DFT results

A neutral Si self-interstitial in FeB-type hafnium monosilicide (32-atom supercell) was studied in PBEsol, where its density of states within about 0.4 eV of the Fermi level equals 0.340 states/eV per atom. TaMo3 (space group Fm-3m, no. 225) was studied in PET-MAD-S 1.6 (machine-learned potential), where its energy of formation equals -0.1 eV per atom. Within PBEsol, Hg3STe2 (space group P3m1) is found to have a volume of 32 Å³ per atom. InAs (indium(III) arsenide) (space group P3m1, no. 156) was studied in PBEsol, where its lattice constant a equals 4.298 Å and its lattice constant c equals 7.069 Å.